{"compound": "breaking of the Si-O bond in a cluster model of SiO2, SiF3-OSiH3, on reaction with HF2⁻ in the aqueous phase", "system": "6 additional explicit water molecules, 1 M etchant, associative mechanism", "method": "ωB97M-V/SMD//B3LYP-D4", "remark": "this method missed its lab check; in ωB97M-V/SMD it lies below a neighboring minimum, so is no barrier from that side", "free energy of the H-transfer transition state TS3 relative to the isolated reactants at 25 °C [kJ mol⁻¹]": -41.2}
{"compound": "aqueous reaction Ti(OSiH3)2(OH)-OSiH3 + F⁻ (Ti–O cleavage, Ti silicate cluster model)", "system": "3 added explicit waters, c(etchant) = 1 mol/L, via initial addition of the new group to the metal", "method": "r2SCAN-D4/SMD//B3LYP-D4", "remark": "this method missed its lab check; the vibrations don't confirm a saddle; includes the metal's uptake of water; the metal may hold too few waters; forms with a further bridge, which can be much lower, were left out", "G_rel of the 3rd TS (Ti-O bond-breaking step, T = 25 °C, zero at isolated reactants) [kJ mol⁻¹]": 16.0}
{"compound": "aqueous Si-O scission with the H3PO4/H3O⁺ pair as the etchant (Si(OSiH3)(OH)F-OSiH3 cluster for SiO2)", "system": "associative route in 1 M pre-associated etchant with 3 extra explicit solvent waters", "method": "LC-ωPBE-D3(BJ)/SMD//B3LYP-D4", "remark": "this method missed its lab check; in ωB97M-V/SMD it lies below a neighboring minimum, so is no barrier from that side", "G_rel of the 3rd TS (Si-O bond-breaking step, T = 25 °C, zero at isolated reactants) [kJ mol⁻¹]": 65.3}
{"compound": "Si-N bond breaking by acid hydrolysis (H3O⁺ in water, Si3N4 cluster model Si(NH2)2(OH)-NHSiH3)", "system": "2 additional explicit water molecules, 1 M etchant, associative mechanism", "method": "LC-ωPBE-D3(BJ)/SMD//B3LYP-D4", "remark": "this method missed its lab check; in ωB97M-V/SMD it lies below a neighboring minimum, so is no barrier from that side", "G_rel of the 3rd TS (Si-O bond-forming step, T = 25 °C, zero at separated reactants) [kJ mol⁻¹]": -45.7}
{"compound": "aqueous Si-O scission with H3PO4 as the etching species (Si(OSiH3)(OH)2-OSiH3 cluster for SiO2)", "system": "2 additional explicit water molecules, 1 M etchant, associative mechanism", "method": "r2SCAN-D4/SMD//B3LYP-D4", "remark": "this method missed its lab check; in ωB97M-V/SMD it lies below a neighboring minimum, so is no barrier from that side", "G_rel of the 3rd TS (Si-O bond-breaking step, T = 25 °C, zero at isolated reactants) [kJ mol⁻¹]": 59.0}
{"compound": "the aqueous cleavage of the Ga-P bond of GaCl2(H2O)-PH2 (a cluster model of GaP) by H3PO4", "system": "3 further explicit waters, etchant at 1 mol/L, a path on which the metal first binds the new group", "method": "PBE0-D3(BJ)/SMD//B3LYP-D4", "remark": "this method missed its lab check; in ωB97M-V/SMD it lies below a neighboring minimum, so is no barrier from that side; includes the metal's uptake of water; the metal may hold too few waters", "G_rel of the 3rd TS (Ga-P bond-breaking step, T = 25 °C, zero at isolated reactants) [kJ mol⁻¹]": -1.8}
{"compound": "Si-O hydrolysis step in acidic wet etching of SiO2 (modeled by the Si(OSiH3)2F-OSiH3 cluster) with aqueous H3O⁺", "system": "3 additional explicit water molecules, 1 M etchant, associative mechanism", "method": "ωB97M-V/SMD//B3LYP-D4", "remark": "this method missed its lab check; in ωB97M-V/SMD it lies below a neighboring minimum, so is no barrier from that side; probably too high, as the hydronium must stay beside the bond", "G_rel of the 3rd TS (Si-O bond-breaking step, T = 25 °C, zero at isolated reactants) [kJ mol⁻¹]": 79.2}
{"compound": "reaction of aqueous OH⁻ and N(CH3)4⁺ with Si(SiH3)2(OH)-H that breaks its Si-H bond (a cluster representing silicon)", "system": "associative route in 1 M pre-associated etchant with 3 extra explicit solvent waters", "method": "ωB97M-V/C-PCM//B3LYP-D4", "remark": "this method missed its lab check; in ωB97M-V/SMD it lies below a neighboring minimum, so is no barrier from that side", "free energy of the H-transfer transition state TS3 relative to the isolated reactants at 25 °C [kJ mol⁻¹]": 4.7}